Computed values

Formula & Symmetry & System & Functional & Remark & b(⁹¹Zr) (axial hf coupling, A∥ = a + 2b) [MHz] \\
\hline
monoclinic ZrO2 & P21/c & Nb on Zr's site next to Sr on Zr's site, charge 0, spin 1/2, about C1 symmetry, nucleus: Zr with 7 O at 2.04 to 2.32 Å, 3.91 Å from the atom with the most spin & DD-PBE0 on HSE06 geometries & this charge is never the stable one; the isotropic part lacks core polarization & -3.57 \\
zircon (ZrSiO$_4$) & - & $\mathrm{Va_{O}}$–$\mathrm{H_{i}}$ pair, charge -2, spin 1/2, about C1 symmetry, nucleus: Zr with 1 H at 1.87 Å and 6 O at 2.23 to 2.66 Å, with the most spin & r²SCAN on HSE06 geometries & hardly checked against measurements for such a metal; the orbital term is left out, and may be large; the isotropic part lacks core polarization; in a test radical the isotropic part was over 25% off the all-electron value & 11.3 \\
HfZrO4 & Pc & W on Hf's site next to a vacancy of O, polar orthorhombic phase, Hf and Zr in alternate (001) planes, charge 0, spin 1, on the O site with 2 Hf and 2 Zr at a mean 2.19 Å, about C1 symmetry, nucleus: Zr with 6 O at 2.04 to 2.36 Å, 3.3 Å from the atom with the most spin & PBEsol on HSE06 geometries & hardly checked against measurements for such a metal; the isotropic part lacks core polarization & 0.64 \\
monoclinic hafnium dioxide & - & $\mathrm{Y_{Hf}}$–$\mathrm{Zr_{Hf}}$ pair, charge +1, spin 1, about C1 symmetry, nucleus: Zr with 7 O at 2.00 to 2.27 Å, part of the defect, 3.65 Å from the atom with the most spin & r²SCAN on HSE06 geometries & the isotropic part lacks core polarization; in a test radical the isotropic part was over 25% off the all-electron value & -0.06 \\
α-aluminium oxide & R$\bar{3}$c, #167 & $\mathrm{La_{Al}}$–$\mathrm{Zr_{Al}}$ pair, charge -1, spin 1, about C1 symmetry, nucleus: Zr with 6 O at 2.08 to 2.24 Å, part of the defect and with the most spin & r²SCAN on HSE06 geometries & hardly checked against measurements for such a metal; the orbital term is left out, and may be large; the isotropic part lacks core polarization; in a test radical the isotropic part was over 25% off the all-electron value & -11.4 \\
quartz (silicon dioxide) & P3$_2$21, #154 & $\mathrm{Zr_{Si}}$–$\mathrm{O_{i}}$ pair, charge -1, spin 1/2, about C1 symmetry, nucleus: Zr with 5 O at 1.95 to 2.06 Å, part of the defect, 2.06 Å from the atom with the most spin & HSE06 & the isotropic part lacks core polarization & 0.91 \\